Simulation summary

- OH-terminated amorphous SiO$_2$ (4.1 OH nm⁻²), tricarbonyl(2,3-dimethylbutadiene)ruthenium adsorbed on a full inhibitor layer of acetic acid (bound by AcOH + OH* → C2H3O2* + H2O; 3.4 per nm²), A = 1.45 nm² per cell: HSE06-D3(BJ)//r²SCAN+rVV10 (remark: not checked against measurements; one patch of a glass that a learned potential made; the slab has a lower form) E$_{ads}$ of the molecule (negative = bound) -0.78 eV